Computed values

| formula | symmetry | theory | E_vac − E_VBM [eV] |
|---|---|---|---|
| Li₃InGa₂O₆(1 3 1) surface | C2/m | r2SCAN+rVV10 | 5.9 |
| Ba₂GaTaO₆(1 1 0) surface | Fm3̄m | r2SCAN | 6.1 |